Simulation summary

Q: What does rev-vdW-DF2 give for solid W(C4H6)(C5H5)(allyl) (C4H6 has SMILES C=CC=C) (molecular crystal, space group P21/c, 4 formula units per primitive cell, hypothetical packing copied from the Mo analogue)?
A: The mean r(W–C) is 2.304 Å, the shortest non-bonded C...H distance between molecules is 2.61 Å, the closest approach of hydrogen atoms in different molecules is 2.18 Å and the closest approach of carbon atoms in different molecules is 3.43 Å.

Task: estimate the rev-vdW-DF2 result for solid W(C8H10)(CO)3 (C8H10 has SMILES Cc1cccc(C)c1) (molecular solid, P21/m, 2 f.u. per primitive cell, assumed isostructural with the chromium analogue).
Answer: mean r(W–C) 2.242 Å, shortest non-bonded O...H distance between molecules 2.32 Å, shortest non-bonded C...H distance between molecules 2.62 Å, shortest non-bonded O...C distance between molecules 3.13 Å and shortest non-bonded W...C distance between molecules 4.19 Å